Computed values

Ni1 Pt1 Si1 [F4̄3m] (+1.5% (110) biaxial strain) was studied in DFT-PBEsol, where its density of states within about 0.2 eV of the Fermi level equals 0.498 states/eV per atom, its mean Fermi velocity equals 5.712 10⁵ m/s and its mean in-plane stress, positive in tension equals 3.125 GPa.

Sr3HfTiO7 [I4mm] (+0.75% uniaxial strain along [001]) was studied in MACE-MPA-0 (machine-learned potential), where its energy relative to the unstrained cell equals 0.503 meV/atom and its uniaxial stress, positive in tension equals 1.505 GPa.

B2 Mo3 P2 W3 [Amm2] was studied in DFT-PBEsol, where its longest distance from W to its first shell of neighbours equals 3.071 Å.

Within EAM (force field), Al1 Mo1 [P3m1] is found to have a volume of 17 Å³ per atom.

Within DFT-PBE, γ-TiH [P4₂/mmc] (+3% (001) biaxial strain) is found to have a lattice constant a of 3.037 Å, a lattice constant c of 4.469 Å, a density of 3.938 g/cm³, a mean distance to the nearest neighbour of 1.885 Å, a shortest distance from Ti to its first shell of neighbours of 1.885 Å and a longest distance from Ti to its first shell of neighbours of 1.885 Å.

ScAlN2 [P4/mmm] (-1% biaxial strain in the (001) plane) was studied in r2SCAN0, where its theoretical band gap equals 2.9 eV.

Within LAK, Cl1 Cs1 I2 Sn1 [Pmmm] (uniaxial [010] strain of -0.5%) is found to have a hole mass (harmonic mean over directions) of 0.408 m_e.

Experimentally, SiC (β, cubic, F-43m) has a formation enthalpy of -65.3 kJ/mol, or -0.338 eV/atom (298 K). 39R-SiC was studied in TPSS (remark: doubtful: it includes the strain energy of another functional's geometry), where its formation energy equals -0.4 eV per atom.

Mn1 P1 Se3 [R3̄] (at a pressure of 8 GPa) was studied in rev-vdW-DF2, where its change in volume equals -16.04 %.

Within PET-MAD-S 1.6 (machine-learned potential), a two-dimensional crystal of In1 Te1 (remark: without LO-TO splitting) is found to have a highest zone-center phonon of 205 cm⁻¹.

Within MACE-MPA-0 (machine-learned potential), Al2 Ni1 Pt1 Ru1 [I4mm] is found to have an elastic constant C11 of 128.7 GPa, an elastic constant C12 of 187.3 GPa, an elastic constant C13 of 161.4 GPa, an elastic constant C33 of 294.7 GPa and an elastic constant C44 of 109.9 GPa.

Within DFT (r2SCAN), Mn1 O2 [P4₂nm] (at a pressure of 4 GPa) is found to have a magnetic moment of 0.0 μB per atom.